Within r²SCAN, trigonal MgCdZnS3 (space group P3m1, No. 156) ((0001) biaxial strain, ε = -3.6%) is found to have an energy relative to the unstrained cell of 22.12 meV/atom and a mean in-plane stress, positive in tension of -4.451 GPa.

rhombohedral MgZnSSe (space group R3m, No. 160) ((10-10) biaxial strain, ε = -0.8%) was studied in GGA-PBEsol, where its energy relative to the unstrained cell equals 1.062 meV/atom and its mean in-plane stress, positive in tension equals -0.774 GPa.

Cs2AgCl7 (space group I4/mmm) (+2.4% uniaxial strain along [001]) was studied in GGA-PBEsol, where its volume equals 30.3 Å³/atom.

Within GAM, orthorhombic AlGa2NAs2 (space group Imm2, No. 44) (+2.25% strain along [100], no Poisson relaxation) is found to have a lowest optical phonon at the zone centre (negative if imaginary) of 73.41 cm⁻¹.

orthorhombic Ag4Al (space group Immm, No. 71) was studied in BEEF-vdW, where its density of states within about 0.2 eV of the Fermi level equals 0.267 states/eV per atom.

rhombohedral Cd2Ga2O5 (space group R3m, No. 160) was studied in SevenNet-l3i5 (machine-learned potential), where its lowest optical phonon at the zone centre (negative if imaginary) equals 37.62 cm⁻¹.

SrCu4P2 (space group R-3m) was studied in LDA, where its density of states within about 0.2 eV of the Fermi level equals 0.233 states/eV per atom.

tetragonal Rb2CdF4 (space group I4/mmm, No. 139) was studied in LDA, where its elastic Debye temperature equals 253.0 K.

orthorhombic NbVO5 (space group Pmn21, No. 31) ((001) plane strained biaxially by +2.4%, remaining dimensions unchanged) was studied in HSE, where its theoretical band gap equals 3.35 eV.

CdPb3SSeTe2 (space group Cm) was studied in GGA-PBEsol, where its hole mass (harmonic mean over directions) equals 0.105 m_e, its shear modulus (Hill average) equals 19.25 GPa, its Young's modulus (Hill average) equals 48.30 GPa, its Poisson's ratio (Hill average) equals 0.254 and its longitudinal speed of sound in a polycrystal equals 2.782 km/s.

orthorhombic TaZrTi2N4 (space group Pmm2, No. 25) was studied in r²SCAN, where its volume equals 10.4 Å³/atom.

Within GW (G0W0@r2SCAN), monoclinic CaGe3S4 (space group Pm, No. 6) ((010) biaxial strain, ε = -2.4%) is found to have a theoretical smallest direct gap of 0.909 eV.

BiBr3 (space group C2/m) (+0.5% biaxial strain in the (001) plane) was studied in HSE, where its theoretical band gap equals 3.48 eV.

anatase TiO2 (uniaxial strain ∥ [100]: +0.75%) was studied in GGA-PBEsol, where its theoretical band gap equals 2.08 eV. When unstrained TiO2 (anatase, I41/amd) is measured, the band gap is 3.2 eV.

Within MS-PBEl, SrZrP2O8 (space group P-3m1) is found to have a volume of 14.7 Å³/atom.

Within LDA, hexagonal CsBrF2 (space group P63/mmc, No. 194) is found to have a hole mass (harmonic mean over directions) of 2.668 m_e, an elastic constant C11 of 28.05 GPa, an elastic constant C12 of 19.24 GPa, an elastic constant C13 of 14.86 GPa and an elastic constant C33 of 13.75 GPa.

orthorhombic In4NAs3 (space group Amm2, No. 38) ((001) biaxial strain, ε = -0.75%) was studied in r²SCAN (remark: without LO-TO splitting), where its highest zone-center phonon frequency equals 439 cm-1.

Within CHGNet 0.3.0 (machine-learned potential), W2AuPd3 (space group Pmm2) (+2.4% uniaxial strain along [001]) is found to have a lowest optical phonon at the zone centre (negative if imaginary) of 42.00 cm⁻¹.

Within GGA-PBEsol, tetragonal MoPtZn (space group P4mm, No. 99) is found to have a density of states within about 0.2 eV of the Fermi level of 0.599 states/eV per atom, a shear modulus (Hill average) of 100.2 GPa, a Young's modulus (Hill average) of 257.9 GPa, an elastic constant C11 of 452.8 GPa, an elastic constant C12 of 57.27 GPa and an elastic constant C13 of 146.3 GPa.

orthorhombic Ge3Pb2C3 (space group Fmm2, No. 42) was studied in LDA, where its lowest optical phonon at the zone centre (negative if imaginary) equals 88.01 cm⁻¹.

Within PET-OMat-S (machine-learned potential), tetragonal GaAlN2 (space group P4/mmm, No. 123) is found to have a volume of 9.1 Å³/atom.

hexagonal TiAs (space group P63/mmc, No. 194) (under 7.5 GPa) was studied in LAK, where its density of states within about 0.2 eV of the Fermi level equals 0.411 states/eV per atom.

Within GGA-PBEsol, orthorhombic BiPO4 (space group Cmcm, No. 63) (under 6 GPa) is found to have a theoretical band gap of 3.84 eV. In experiments on BiPO4 (phase not stated) at ambient pressure, the band gap is 3.85 eV.

Within GGA-PBEsol, triclinic AgSO4 (space group P-1, No. 2) ((010) biaxial strain, ε = -1.5%) is found to have a volume of 13.8 Å³/atom.